First-principles data

Lu3O4 (C2/c, #15) / r2SCAN meta-GGA / D_calc 9.58 g/cc / energy above the convex hull of competing phases 95 meV/atom / atomization energy per atom 7.06 eV per atom
AcCuO3 (Pm-3m, #221) / r2SCAN+U / D_calc 9.35 g/cc / energy above the convex hull of competing phases -37 meV/atom
ReTeS (F-43m, #216) / r2SCAN+rVV10 / D_calc 8.97 g/cc / energy above the convex hull of competing phases -26 meV/atom / atomization energy per atom 4.89 eV per atom
Sb2Po2Se (Pnma) / r2SCAN+D4 / D_calc 7.15 g/cc / energy above the convex hull of competing phases 59 meV/atom
Rh2GeS5 (C2, #5) / r2SCAN+rVV10 / D_calc 4.73 g/cc / energy above the convex hull of competing phases 28 meV/atom / atomization energy per atom 4.41 eV per atom
YNbCo (P4/nmm, #129) / r2SCAN meta-GGA / D_calc 6.70 g/cc / energy above the convex hull of competing phases 13 meV/atom / atomization energy per atom 5.17 eV per atom / D(E_F) 0.70 per eV per atom
Sr12Pb4Po3Te13 (R3m) / r2SCAN+rVV10 / D_calc 5.85 g/cc / energy above the convex hull of competing phases 22 meV/atom / atomization energy per atom 3.95 eV per atom
BaCu3Ga5 (P6/mmm, #191) / r2SCAN meta-GGA / D_calc 6.22 g/cc / energy above the convex hull of competing phases 81 meV/atom / atomization energy per atom 3.35 eV per atom / D(E_F) 0.31 per eV per atom